Computed values

## SiO2 on (001) silicon (model 2), Si atom (bonded to 2 O at 1.64 Å and 2 Si at 2.43 to 2.44 Å; 0.8 Å into the Si from the interface) in a stack
PBEsol ΔSCF on HSE06 geometries results
remark: atoms' shifts narrowly missed their lab check; one small model of the interface; the frozen core made Si's shifts 12% too large in test molecules
Si 2p core-electron binding energy shift (ΔCEBE), with the average inside the silicon set to zero: 1.84 eV
initial-state contribution to the Si 2p core-level shift relative to the mean line inside the Si: 1.22 eV
Si 2p binding-energy shift due to final-state effects (reference: average line inside the silicon): 0.62 eV